When FeCd2Ag [P4/mmm] (+1% (001) biaxial strain) is calculated with HSE06 (remark: doubtful), the minimum optical phonon frequency ω_min at the Γ point (imaginary modes negative) is 76.29 1/cm.
We ran AM05 on palmierite-type Ba3P2O8 (shear strain of +4.5% between the [1-100] and [11-20] directions) and found that its elastic strain energy is 3.275 meV/atom and its τ is 1.629 GPa.
We ran BEEF-vdW on HfZrZnN [C2/m] and found that its average DOS within approximately ±0.4 eV of the Fermi level is 0.431 states/eV per atom.
We ran WC on Si2CSn [Fmm2] (+3% (010) biaxial strain) and found that its elastic strain energy is 20.00 meV/atom and its half-trace of the in-plane stress tensor (compression negative) is 5.692 GPa.
We ran LDA on ordered Ge0.25Si0.75 [P-3m1] and found that its minimum optical phonon frequency ω_min at the Γ point (imaginary modes negative) is 66.33 1/cm.
When AuGaSe2 [P42/m] (-1% (110) biaxial strain) is calculated with PBEsol (remark: without LO-TO splitting), the highest Γ-point phonon frequency is 281 1/cm.
We ran optB88-vdW on Sr4SeSBr4 [C2/m] and found that its volume per atom is 33.2 Å^3/atom.
We ran HSE06 on CdSnSiO5 [C2/c] (16 GPa) (remark: without LO-TO splitting) and found that its highest Γ-point phonon frequency is 1037 1/cm.
When Na2TlInF6 [R3] (shear strain of +4.5% between the [0001] and [11-20] directions) is calculated with HSE06, the theoretical minimum direct band gap is 5.526 eV.
We ran CHGNet 0.3.0+D3(BJ) (machine-learned potential) on HfZr4S3Se7 [P3m1] (+2% uniaxial strain along [11-20]) and found that its elastic strain energy is 1.115 meV/atom and its uniaxial stress (tension positive) is 0.760 GPa.
When rock-salt TiN [Fm-3m] (+1% biaxial strain in the (001) plane) is calculated with PBEsol, the bulk resistivity at room temperature is 15.5 μΩ·cm. When unstrained TiN (Fm-3m) is measured, the resistivity is 21.7 μΩ cm (bulk).
We ran PBEsol on Nb6InSn [Pm-3] (uniaxially strained by +2% along [001]) and found that its average DOS within approximately ±0.2 eV of the Fermi level is 1.423 states/eV per atom, its elastic strain energy is 3.275 meV/atom and its uniaxial stress (tension positive) is 2.915 GPa.